First-principles data

Q: What does PBE give for MgP2O6 (I-42m)?
A: The magnetic moment per atom is 0.0 Bohr magnetons per atom.

Q: What does r2SCAN give for Ca₂Mg₃Zn₃Ge₃ (P6̄2m, No. 189)?
A: The magnetic moment per atom is 0.0 Bohr magnetons per atom.

Q: What does PBE give for CsOs₂O₆ (Fd3̄m, No. 227)?
A: The magnetic moment per atom is 0.0 Bohr magnetons per atom.

Q: What does r2SCAN+U give for Fe₄SiO₅(PO₄)F (Cc, No. 9)?
A: The magnetic moment per atom is 0.0 Bohr magnetons per atom.

Q: What does r2SCAN give for BaCa₃Cu (Cmcm, No. 63)?
A: The magnetic moment per atom is 0.0 Bohr magnetons per atom.

Q: What does r2SCAN give for AgFeF₅ (P1̄, No. 2)?
A: The magnetic moment per atom is 0.0 Bohr magnetons per atom.

Q: What does r2SCAN give for LiIrS₂ (R3̄m, No. 166)?
A: The magnetic moment per atom is 0.0 Bohr magnetons per atom.

Q: What does r2SCAN give for AgPb₂(PO₄)₂ (P1̄, No. 2)?
A: The magnetic moment per atom is 0.0 Bohr magnetons per atom.